Calculated properties

crystal, case, theory, remark, Bader charge of Xe [e], largest displacement of an atom of the glass [Å], strain energy of the glass [eV]
a-TiSi₂O₆, "one Xe atom, at one cell's bottleneck, in a ring of 2 Ti, 4 Si and 6 O atoms, centred 1.86 Å from the nearest atom of the undisturbed glass, closest contact Xe to O 2.79 Å, at the transition state", r2SCAN+rVV10, a learned potential made the glass, 0.06, 1.01, 1.23